Calculated properties

| Compound | System | Theory | Remark | Energy of the heaped or upright form less the flat-lying form [eV] |
|---|---|---|---|---|
| a 2-atom Co cluster on α-cristobalite SiO2(101) with 4.9 Si-CH3 per nm² | unreacted with the surface | HSE06+D3(BJ)//r2SCAN+rVV10 | the same calculation in r2SCAN+rVV10 missed its lab check; rests on an intact structure that is metastable against reacting with the surface; the program warned about an electronic state | -0.26 |